First-principles data

[r2SCAN+U+rVV10] KGe2VCl8 in P-1: other spins edge below the valence band top = 0.45 eV, other spins edge above the conduction band bottom = 1.20 eV
[r2SCAN+U] triclinic CrMn2Pb2O9 in P-1: other spins edge below the valence band top = 0.37 eV, other spins edge above the conduction band bottom = 0.20 eV
[r2SCAN+U] trigonal NpNaCsCl6 in P-31c: other spins edge below the valence band top = 0.62 eV, other spins edge above the conduction band bottom = 0.65 eV
[r2SCAN] trigonal NbKRbF6 in P-31c: other spins edge below the valence band top = 5.39 eV, other spins edge above the conduction band bottom = 0.42 eV